Simulation summary

Within HSE06, La,Al-codoped polar orthorhombic (Pca2_1) HfO2 with La on 6.25% and Al on 6.25% of the cation sites and compensating vacancies on 3.12% of the O sites (fully relaxed, single Hf28La2Al2O62 SQS) (remark: not checked against measurements; the polar phase is strongly distorted) is found to have an average ion-clamped dielectric constant ε∞ of 4.28.
tetragonal (P42/nmc) ZrO2 with Ce on 6.25% of the cation sites (clamped to the polar phase's (111) plane at -3% biaxial strain, in its own lowest orientation, one quasi-random Zr30Ce2O64 cell) was studied in PBEsol (remark: not checked against measurements; the tetragonal cell is distorted, and is tetragonal only on average), where its average ion-clamped dielectric constant ε∞ equals 5.50.
HfO2:Ca (6.25 cat%) in the monoclinic P21/c phase with compensating V_O on 3.12% of sites (fully relaxed, single Hf30Ca2O62 SQS) was studied in PBEsol (remark: not checked against measurements), where its average ion-clamped dielectric constant ε∞ equals 4.81.
Within r2SCAN, t-phase ZrO2 (space group P42/nmc) with 12.5 cation% Ce (fully relaxed, single Zr28Ce4O64 SQS) (remark: not checked against measurements) is found to have an average ion-clamped dielectric constant ε∞ of 5.33.
Y,Si-codoped polar orthorhombic (Pca2_1) ZrO2 with Y on 6.25% and Si on 3.12% of the cation sites and compensating vacancies on 1.56% of the O sites (fully relaxed, single Zr29Y2SiO63 SQS) was studied in r2SCAN+rVV10 (remark: not checked against measurements), where its average ion-clamped dielectric constant ε∞ equals 4.91.
Within PBEsol, polar orthorhombic (Pca21) Hf0.5Zr0.5O2 with Sm on 12.5% of the cation sites and compensating vacancies on 3.12% of the O sites (stress-free, one quasi-random Hf14Zr14Sm4O62 cell) (remark: not checked against measurements; the polar phase is strongly distorted) is found to have an average ion-clamped dielectric constant ε∞ of 5.20.
Within r2SCAN+rVV10, Al,Sc-codoped polar orthorhombic (Pca2_1) HfO2 with Al on 6.25% and Sc on 6.25% of the cation sites and compensating vacancies on 3.12% of the O sites (fully relaxed, single Hf28Al2Sc2O62 SQS) (remark: not checked against measurements) is found to have an average ion-clamped dielectric constant ε∞ of 4.59.
Gd,Sc-codoped polar orthorhombic (Pca2_1) HfO2 with Gd on 3.12% and Sc on 3.12% of the cation sites and compensating vacancies on 1.56% of the O sites (fully relaxed, single Hf30GdScO63 SQS) was studied in PBEsol (remark: not checked against measurements), where its average ion-clamped dielectric constant ε∞ equals 5.08.
monoclinic (P21/c) ZrO2 with Ga on 3.12% and Sc on 3.12% of cation sites and compensating vacancies on 1.56% of O sites (fully relaxed, single Zr30GaScO63 SQS) was studied in r2SCAN+rVV10 (remark: not checked against measurements), where its average ion-clamped dielectric constant ε∞ equals 4.84.
Within HSE06, monoclinic (P21/c) HfO2 with Y on 12.5% of the cation sites, Si on 6.25% of the cation sites and compensating vacancies on 3.12% of the O sites (stress-free, one quasi-random Hf26Y4Si2O62 cell) (remark: not checked against measurements) is found to have an average ion-clamped dielectric constant ε∞ of 4.04.
monoclinic (P21/c) ZrO2 with In on 6.25% of the cation sites and Nb on 6.25% of the cation sites (stress-free, one quasi-random Zr28In2Nb2O64 cell) was studied in LDA (remark: not checked against measurements), where its average ion-clamped dielectric constant ε∞ equals 5.39.
Within r2SCAN+rVV10, tetragonal (P42/nmc) ZrO2 with Gd on 12.5% of the cation sites and Ta on 12.5% of the cation sites (stress-free, one quasi-random Zr24Gd4Ta4O64 cell) (remark: not checked against measurements) is found to have an average ion-clamped dielectric constant ε∞ of 5.04.
Gd-doped tetragonal (P42/nmc) ZrO2 with Gd on 6.25% of cation sites and compensating vacancies on 1.56% of O sites (epitaxial constraint: polar phase (001), biaxial strain +1%, orientation of lowest energy for this phase, 1 SQS, Zr30Gd2O63) was studied in LDA (remark: not checked against measurements), where its average ion-clamped dielectric constant ε∞ equals 5.45.
tetragonal (P42/nmc) ZrO2 co-doped with Al on 12.5% and Ge on 6.25% of the cation sites, with compensating vacancies on 3.12% of the O sites (fully relaxed, single Zr26Al4Ge2O62 SQS) was studied in r2SCAN (remark: not checked against measurements; the tetragonal cell is distorted, and is tetragonal only on average), where its average ion-clamped dielectric constant ε∞ equals 4.71.
Within PBEsol, Hf0.5Zr0.5O2:(Mg,W) in the polar Pca2₁ phase, on 3.12% and 3.12% of cation sites respectively (fully relaxed, single Hf15Zr15MgWO64 SQS) (remark: not checked against measurements) is found to have an average ion-clamped dielectric constant ε∞ of 5.37.
Within r2SCAN+rVV10, tetragonal (P42/nmc) HfO2 with Gd on 6.25% of the cation sites and compensating vacancies on 1.56% of the O sites (clamped to the polar phase's (001) plane at -1% biaxial strain, in its own lowest orientation, one quasi-random Hf30Gd2O63 cell) (remark: not checked against measurements; the tetragonal cell is distorted, and is tetragonal only on average; the atoms moved further after the cell was relaxed, which leaves some stress) is found to have an average ion-clamped dielectric constant ε∞ of 4.71.